Computed values

r2SCAN run on Mo14NbTi [Cmmm], +3% uniaxial strain along [001] (remark: doubtful) finished: E(ε) − E(0) = 11.69 meV per atom
r2SCAN run on Cd3BeTe4 [I-42m], +2.25% shear strain between [100] and [001] finished: E(ε) − E(0) = 1.231 meV per atom, shear stress τ = 0.554 GPa